First-principles data

LAK gives CdZr₂Mo (P4/mmm, no. 123) a formation energy of -0.08 eV atom⁻¹.

PBEsol+DMFT predicts that YNiIn₅ (P4/mmm, no. 123) has a largest paramagnetic-state d-shell local moment at long times of 0.046 Bohr magnetons, a largest instantaneous d-shell magnetic moment of 0.965 Bohr magnetons and a quasiparticle mass enhancement factor m*/mb of 1.069.